crystal	space group	case	method	EC − ED (HSE06) [eV]	HSE06 defect acceptor level above the VBM [eV]	depth of the deepest CTL from the closest band edge (HSE06 hybrid functional) [eV]
zinc-blende CdTe	F-43m	interstitial Cl	the study of a defect in HSE06 (with r2SCAN's lattice and size correction)	0.73	0.78	0.73